Relaxed structures from a DFT study of O on C's site at the C core of the 30° Shockley partial in SiC (F-43m)

They can include metastable forms and reference structures, such as a clean host or a free molecule. Learned potentials proposed many of the starting structures, and made any amorphous part.

The defect in the dipole's cell (C287OSi288, charge -2, net moment 0.1 μB), relaxed in r2SCAN:
576
Lattice="16.4965 -15.1155 0.7512 15.6266 15.1155 -0.6638 0 0 12.3218" pbc="T T T"
C 9.607 7.225 -0.275
Si 20.34 5.353 -0.167
C 20.324 7.234 -0.17
Si 11.401 7.85 -0.191
Si 22.094 7.875 -0.224
C 11.423 9.747 -0.168
C 13.219 4.708 -0.147
C 18.573 4.718 -0.126
Si 15 5.336 -0.125
C 14.987 7.225 -0.133
Si 16.768 7.854 -0.128
C 16.777 9.742 -0.1
Si 13.217 10.369 -0.106
Si 18.558 10.372 -0.119
C 18.591 12.259 -0.06
Si 11.618 0.295 0.031
C 13.265 12.261 -0.033
Si 15.063 12.898 -0.011
C 9.877 -0.357 0.081
Si 9.97 -2.232 0.213
Si 20.63 -2.188 0.176
C 22.52 -5.335 0.316
C 24.321 -2.761 0.333
Si 8.238 -4.756 0.374
Si 24.313 -4.683 0.387
C 8.222 -2.883 0.374
C 6.462 -5.371 0.461
Si 4.746 -2.225 0.551
Si 26.146 -2.174 0.654
C 4.866 -0.336 0.706
Si 3.113 0.307 0.761
C 31.666 -0.322 0.854
Si 29.92 0.318 0.903
C 3.251 2.202 0.923
C 26.302 -0.285 0.956
Si 5.075 2.799 0.98
Si 26.522 2.896 1.139
C 5.105 4.698 1.067
C 26.545 4.767 1.172
Si 6.909 5.309 1.186
Si 8.709 7.867 1.239
C 8.735 2.096 1.317
C 24.75 2.349 1.257
C 10.511 4.682 1.324
Si 22.993 5.393 1.287
C 22.983 7.26 1.296
Si 10.554 2.782 1.38
Si 21.269 2.847 1.399
C 15.903 4.712 1.423
C 21.235 4.732 1.364
Si 12.308 5.322 1.377
Si 17.678 5.342 1.414
C 12.3 7.218 1.363
C 17.66 7.228 1.408
Si 14.09 7.847 1.404
Si 19.436 7.858 1.382
C 14.105 9.74 1.433
C 19.436 9.743 1.407
C 23.086 -0.309 1.489
Si 19.599 0.32 1.547
C 14.18 2.195 1.464
C 19.515 2.207 1.462
Si 15.951 2.825 1.468
Si 15.893 10.369 1.451
C 15.933 12.26 1.513
Si 17.723 12.898 1.503
C 12.528 -0.327 1.588
C 17.845 -0.318 1.579
Si 8.969 0.248 1.577
Si 14.279 0.308 1.565
Si 24.724 0.529 1.592
C 14.397 -12.901 1.697
Si 16.183 -12.27 1.678
C 16.23 -10.38 1.735
Si 18.019 -9.754 1.748
Si 16.223 -4.719 1.737
C 16.175 -2.834 1.685
Si 12.612 -2.211 1.69
Si 17.944 -2.204 1.681
Si 12.691 -9.735 1.782
C 12.692 -7.856 1.798
C 18.032 -7.864 1.768
Si 14.467 -7.229 1.767
Si 19.823 -7.241 1.804
C 14.449 -5.347 1.751
C 19.812 -5.349 1.781
Si 10.892 -4.733 1.804
Si 21.599 -4.715 1.828
C 10.86 -2.857 1.754
C 21.557 -2.824 1.762
Si 23.333 -2.161 1.785
C 23.417 -7.891 1.917
Si 9.137 -7.243 1.888
C 9.127 -5.378 1.892
Si 7.362 -2.325 1.934
O 7.353 -0.532 1.91
C 25.219 -5.333 1.963
Si 5.585 -4.752 2.024
Si 27.025 -4.73 2.112
C 5.599 -2.861 2.07
C 27.064 -2.834 2.189
Si 28.881 -2.217 2.266
C 2.186 -0.323 2.273
Si 0.441 0.315 2.324
Si 5.755 0.256 2.281
C 29.025 -0.322 2.422
Si 27.293 0.324 2.508
C 5.999 2.122 2.532
C 27.376 2.225 2.648
Si 25.659 5.393 2.733
Si 7.819 2.741 2.799
Si 23.888 2.951 2.825
C 7.811 4.658 2.762
C 23.875 4.804 2.816
Si 9.604 5.314 2.839
C 9.607 7.224 2.805
C 22.162 2.227 2.939
C 13.219 4.706 2.934
Si 20.34 5.353 2.913
C 14.987 7.224 2.947
C 20.324 7.233 2.91
Si 11.401 7.852 2.89
Si 22.094 7.871 2.856
C 11.42 9.75 2.912
Si 22.22 0.333 3.038
C 11.486 2.18 2.957
C 16.854 2.199 3.019
Si 13.264 2.818 2.983
Si 18.615 2.833 2.996
C 18.573 4.718 2.953
Si 15 5.336 2.955
Si 16.768 7.853 2.953
C 16.776 9.74 2.98
Si 13.216 10.371 2.976
Si 18.556 10.37 2.966
C 13.26 12.264 3.05
C 18.586 12.255 3.019
C 9.845 -0.355 3.141
C 15.184 -0.32 3.119
C 20.486 -0.309 3.114
Si 11.604 0.294 3.101
Si 16.939 0.312 3.104
Si 15.06 12.898 3.07
C 17.058 -12.904 3.205
Si 18.86 -12.277 3.22
C 13.509 -2.839 3.237
C 18.855 -2.833 3.246
Si 15.268 -2.204 3.21
Si 13.527 -12.265 3.256
C 13.567 -10.376 3.306
C 18.906 -10.386 3.286
Si 20.706 -9.773 3.345
Si 15.347 -9.748 3.284
C 15.356 -7.861 3.303
Si 11.801 -7.23 3.349
Si 17.137 -7.234 3.304
C 11.784 -5.354 3.337
C 17.122 -5.348 3.287
Si 13.551 -4.719 3.29
Si 18.902 -4.719 3.303
Si 9.964 -2.235 3.294
Si 20.627 -2.194 3.262
C 10.029 -7.857 3.41
C 20.723 -7.873 3.357
Si 22.517 -7.244 3.43
C 22.522 -5.333 3.396
Si 8.239 -4.763 3.45
C 8.226 -2.897 3.441
C 24.33 -2.751 3.41
C 6.462 -5.374 3.541
Si 24.315 -4.68 3.466
Si 4.738 -2.226 3.661
Si 26.175 -2.186 3.732
C 4.824 -0.342 3.768
Si 3.092 0.309 3.83
C 31.659 -0.321 3.936
C 26.415 -0.317 4.049
Si 29.908 0.317 3.992
Si 24.77 0.527 3.957
C 3.247 2.202 4
Si 5.075 2.79 4.078
C 5.105 4.696 4.137
Si 26.535 2.904 4.222
C 24.779 2.343 4.342
C 26.55 4.772 4.25
Si 6.909 5.309 4.269
Si 8.709 7.868 4.32
C 8.777 2.148 4.397
C 10.525 4.699 4.406
C 21.233 4.732 4.445
Si 22.991 5.395 4.376
C 12.304 7.224 4.443
C 22.982 7.261 4.38
C 14.18 2.195 4.544
C 19.511 2.207 4.542
Si 10.559 2.801 4.466
Si 15.95 2.823 4.548
Si 21.265 2.848 4.482
C 15.903 4.711 4.503
Si 12.313 5.33 4.459
Si 17.677 5.34 4.495
C 17.657 7.224 4.488
Si 14.092 7.85 4.485
Si 19.433 7.854 4.464
C 14.106 9.741 4.512
C 19.43 9.732 4.488
Si 15.894 10.37 4.531
C 23.194 -0.273 4.595
Si 14.275 0.308 4.639
Si 19.588 0.32 4.636
C 15.933 12.26 4.592
Si 17.723 12.898 4.586
C 12.52 -0.327 4.658
C 17.837 -0.318 4.661
Si 8.926 0.262 4.691
C 14.393 -12.902 4.777
Si 16.181 -12.271 4.758
C 16.229 -10.381 4.815
Si 18.019 -9.754 4.828
C 18.033 -7.863 4.848
Si 14.467 -7.228 4.847
C 14.448 -5.347 4.832
Si 16.222 -4.718 4.818
C 10.856 -2.854 4.832
C 16.173 -2.834 4.765
C 21.573 -2.811 4.842
Si 12.607 -2.211 4.769
Si 17.941 -2.204 4.762
Si 12.693 -9.732 4.862
C 12.693 -7.854 4.879
Si 19.824 -7.239 4.883
C 19.816 -5.344 4.861
Si 10.89 -4.731 4.884
Si 21.606 -4.708 4.908
Si 23.362 -2.143 4.872
C 23.416 -7.891 4.996
Si 9.136 -7.242 4.967
C 9.127 -5.378 4.969
C 25.218 -5.332 5.044
Si 7.347 -2.253 5.028
C 7.346 -0.471 4.979
Si 5.577 -4.753 5.109
Si 27.023 -4.73 5.197
C 5.582 -2.892 5.156
C 27.059 -2.835 5.282
Si 28.875 -2.211 5.354
C 2.189 -0.323 5.352
Si 0.445 0.315 5.403
Si 5.794 0.269 5.364
C 29.001 -0.315 5.521
Si 27.247 0.337 5.605
C 5.97 2.168 5.621
C 27.375 2.232 5.733
C 7.811 4.667 5.843
Si 25.656 5.388 5.812
Si 7.81 2.741 5.867
Si 23.893 2.908 5.894
C 23.88 4.779 5.891
Si 9.604 5.319 5.918
C 9.609 7.229 5.886
Si 22.093 7.872 5.937
C 11.496 2.187 6.038
C 22.159 2.227 6.015
C 13.223 4.711 6.014
C 18.572 4.716 6.035
Si 15.001 5.337 6.036
Si 20.339 5.351 5.994
C 14.988 7.226 6.028
C 20.323 7.23 5.991
Si 11.403 7.853 5.97
Si 16.767 7.853 6.034
C 11.423 9.749 5.992
Si 18.555 10.371 6.046
Si 22.253 0.344 6.101
C 16.854 2.198 6.1
Si 13.267 2.822 6.065
Si 18.615 2.832 6.077
C 16.774 9.74 6.061
Si 13.218 10.37 6.055
C 13.264 12.262 6.127
C 18.582 12.256 6.102
Si 15.062 12.898 6.149
C 9.908 -0.35 6.237
C 15.18 -0.32 6.198
C 20.501 -0.304 6.178
Si 11.626 0.297 6.191
Si 16.935 0.312 6.184
C 17.058 -12.904 6.284
Si 13.526 -12.264 6.339
Si 18.859 -12.278 6.301
C 13.506 -2.838 6.317
C 18.857 -2.831 6.324
Si 15.266 -2.203 6.29
Si 20.63 -2.188 6.337
C 13.566 -10.375 6.387
C 18.906 -10.385 6.365
Si 20.707 -9.774 6.422
Si 15.347 -9.747 6.365
C 15.356 -7.861 6.384
C 20.723 -7.873 6.435
Si 11.8 -7.23 6.429
Si 17.137 -7.233 6.384
C 11.782 -5.354 6.417
C 17.123 -5.347 6.367
Si 13.549 -4.718 6.37
Si 18.903 -4.718 6.383
Si 9.96 -2.228 6.378
C 10.027 -7.86 6.49
Si 22.516 -7.244 6.51
C 22.52 -5.335 6.476
Si 8.242 -4.766 6.532
Si 24.313 -4.682 6.547
C 8.234 -2.925 6.524
C 24.321 -2.76 6.494
C 6.461 -5.38 6.623
Si 4.74 -2.22 6.732
Si 26.147 -2.174 6.814
C 4.811 -0.333 6.859
Si 3.093 0.311 6.92
C 31.665 -0.321 7.012
C 26.303 -0.284 7.117
Si 29.92 0.319 7.062
C 3.241 2.208 7.084
Si 5.069 2.806 7.153
C 5.101 4.709 7.223
Si 26.521 2.897 7.3
C 26.544 4.768 7.333
Si 6.908 5.314 7.347
C 24.75 2.349 7.418
Si 22.993 5.391 7.448
Si 8.709 7.87 7.4
C 8.774 2.146 7.47
Si 10.558 2.801 7.54
C 10.524 4.7 7.485
C 21.234 4.73 7.525
Si 12.313 5.331 7.538
C 12.304 7.225 7.524
C 22.983 7.256 7.457
Si 19.432 7.853 7.543
C 23.086 -0.309 7.65
C 14.184 2.197 7.626
C 19.514 2.206 7.622
Si 15.952 2.825 7.629
Si 21.269 2.846 7.56
C 15.904 4.712 7.584
Si 17.677 5.34 7.575
C 17.657 7.224 7.569
Si 14.092 7.85 7.565
C 14.105 9.742 7.594
C 19.429 9.73 7.568
Si 15.892 10.371 7.611
C 12.539 -0.324 7.749
C 17.843 -0.318 7.739
Si 8.948 0.262 7.733
Si 14.283 0.309 7.725
Si 19.598 0.319 7.708
C 15.93 12.26 7.674
Si 17.719 12.9 7.665
Si 16.182 -12.27 7.838
C 16.173 -2.833 7.845
Si 17.943 -2.204 7.842
Si 24.725 0.529 7.753
C 14.396 -12.901 7.857
C 16.23 -10.38 7.895
Si 18.019 -9.753 7.908
Si 12.69 -9.734 7.943
C 18.032 -7.863 7.928
Si 14.466 -7.229 7.928
C 14.447 -5.346 7.912
C 19.813 -5.348 7.941
Si 16.222 -4.718 7.898
C 10.861 -2.856 7.915
C 21.557 -2.824 7.923
Si 12.609 -2.208 7.851
Si 23.333 -2.16 7.946
C 12.691 -7.855 7.959
Si 9.137 -7.245 8.049
Si 19.823 -7.241 7.963
Si 10.888 -4.731 7.965
Si 21.6 -4.715 7.989
C 23.417 -7.886 8.078
C 9.129 -5.388 8.053
C 25.22 -5.33 8.124
Si 7.354 -2.293 8.091
C 7.353 -0.488 8.07
Si 5.576 -4.757 8.185
C 5.581 -2.897 8.232
Si 27.025 -4.728 8.273
C 27.064 -2.833 8.35
Si 28.882 -2.216 8.428
C 2.173 -0.321 8.436
Si 5.772 0.272 8.443
Si 0.436 0.317 8.485
C 29.027 -0.321 8.583
Si 27.295 0.324 8.669
C 5.968 2.169 8.698
C 27.377 2.226 8.809
Si 7.809 2.741 8.939
C 7.811 4.667 8.922
Si 25.658 5.394 8.896
Si 23.888 2.951 8.987
C 23.875 4.804 8.978
Si 9.604 5.319 8.997
C 9.608 7.229 8.966
Si 22.094 7.869 9.016
C 11.494 2.186 9.117
C 22.162 2.227 9.101
Si 13.266 2.821 9.144
C 13.222 4.71 9.095
C 18.573 4.716 9.115
Si 15.001 5.337 9.116
Si 20.34 5.351 9.074
C 14.988 7.225 9.108
C 20.323 7.23 9.071
Si 11.402 7.854 9.051
Si 16.767 7.853 9.114
C 16.775 9.74 9.141
C 11.421 9.752 9.074
Si 13.216 10.372 9.137
Si 18.555 10.37 9.123
Si 22.22 0.334 9.199
C 16.855 2.199 9.181
Si 18.615 2.832 9.157
C 13.26 12.265 9.212
C 18.582 12.255 9.179
Si 15.061 12.899 9.232
C 9.896 -0.349 9.314
C 15.185 -0.319 9.283
C 20.485 -0.31 9.275
Si 11.62 0.297 9.266
Si 16.939 0.312 9.266
C 17.053 -12.902 9.366
Si 13.528 -12.265 9.417
Si 18.854 -12.275 9.38
C 18.904 -10.382 9.447
Si 15.348 -9.748 9.445
C 17.122 -5.348 9.448
C 13.508 -2.837 9.399
C 18.855 -2.834 9.406
Si 15.268 -2.203 9.372
Si 20.627 -2.194 9.423
C 13.567 -10.375 9.467
Si 20.704 -9.767 9.503
C 15.356 -7.861 9.464
C 20.722 -7.868 9.518
Si 11.8 -7.228 9.511
Si 17.137 -7.234 9.464
C 11.783 -5.353 9.499
Si 13.55 -4.718 9.452
Si 18.902 -4.72 9.464
Si 9.96 -2.227 9.452
C 10.028 -7.855 9.575
Si 22.517 -7.242 9.591
C 22.522 -5.331 9.557
Si 8.242 -4.768 9.61
Si 24.316 -4.678 9.627
C 8.237 -2.926 9.606
C 24.33 -2.75 9.571
C 6.462 -5.382 9.701
Si 4.738 -2.221 9.803
Si 26.176 -2.186 9.893
C 4.793 -0.335 9.932
Si 3.083 0.312 9.992
C 31.661 -0.32 10.102
Si 24.77 0.528 10.118
C 26.416 -0.317 10.21
Si 29.91 0.318 10.155
C 3.238 2.209 10.161
Si 5.064 2.81 10.224
C 5.099 4.711 10.302
Si 26.535 2.904 10.384
C 26.55 4.772 10.412
Si 6.907 5.312 10.425
C 8.775 2.148 10.549
C 24.779 2.343 10.504
Si 22.991 5.396 10.538
C 22.983 7.262 10.543
Si 8.709 7.869 10.48
Si 10.556 2.8 10.617
Si 21.265 2.849 10.644
C 10.524 4.699 10.565
C 21.233 4.733 10.607
Si 12.312 5.33 10.617
C 12.304 7.225 10.603
C 17.658 7.225 10.649
Si 14.092 7.85 10.645
Si 19.433 7.854 10.622
C 19.431 9.733 10.647
C 14.181 2.195 10.707
C 19.511 2.207 10.703
Si 15.951 2.824 10.709
C 15.903 4.712 10.665
Si 17.677 5.34 10.656
C 14.107 9.742 10.674
Si 15.894 10.371 10.691
Si 17.726 12.899 10.743
C 12.527 -0.327 10.831
C 17.838 -0.318 10.823
C 23.195 -0.273 10.756
Si 8.927 0.261 10.807
Si 14.279 0.308 10.807
Si 19.588 0.32 10.797
C 15.935 12.261 10.755
C 14.393 -12.901 10.94
Si 16.181 -12.271 10.92
C 16.173 -2.834 10.926
Si 12.609 -2.21 10.931
Si 17.941 -2.204 10.923
C 16.229 -10.381 10.977
Si 18.019 -9.753 10.99
Si 12.694 -9.732 11.023
C 12.693 -7.854 11.04
C 18.033 -7.862 11.009
Si 14.468 -7.228 11.008
Si 19.825 -7.239 11.045
C 14.448 -5.346 10.993
C 19.816 -5.344 11.023
Si 10.89 -4.73 11.046
Si 16.222 -4.718 10.979
C 10.857 -2.854 10.996
C 21.573 -2.811 11.003
Si 23.362 -2.143 11.033
Si 9.136 -7.24 11.134
C 9.126 -5.374 11.14
Si 21.606 -4.707 11.07
Si 7.348 -2.252 11.149
C 7.35 -0.469 11.117
C 23.416 -7.889 11.159
C 25.218 -5.332 11.206
Si 5.578 -4.753 11.26
C 5.584 -2.891 11.307
Si 27.023 -4.729 11.358
C 27.059 -2.834 11.444
Si 28.875 -2.211 11.515
C 2.196 -0.323 11.525
Si 5.79 0.274 11.473
Si 0.449 0.315 11.571
C 29.001 -0.315 11.683
Si 27.247 0.337 11.767
C 5.963 2.169 11.767
C 27.375 2.231 11.895
Si 7.795 2.734 12.005
C 7.809 4.659 12.004
Si 25.657 5.387 11.974
Si 23.893 2.908 12.056
C 23.88 4.78 12.053
Si 9.601 5.314 12.075
C 11.487 2.181 12.198
C 22.159 2.228 12.176
Si 13.264 2.819 12.225
Si 18.615 2.833 12.238
C 20.501 -0.304 12.339
Si 16.937 0.312 12.347
Si 22.254 0.344 12.262
C 16.854 2.199 12.262
C 17.059 -12.904 12.448
C 15.183 -0.32 12.363
Si 13.526 -12.264 12.501
Si 18.859 -12.277 12.46
C 13.567 -10.375 12.548
C 18.906 -10.386 12.53
Si 15.347 -9.748 12.526
C 15.356 -7.861 12.545
Si 17.137 -7.233 12.545
C 17.123 -5.347 12.528
Si 13.551 -4.719 12.532
Si 18.903 -4.718 12.544
C 13.509 -2.839 12.479
C 18.858 -2.831 12.485
Si 15.268 -2.204 12.452
Si 20.706 -9.773 12.586
C 20.723 -7.873 12.601
Si 11.801 -7.231 12.591
C 11.784 -5.355 12.579
C 10.028 -7.86 12.653
Si 22.516 -7.244 12.672
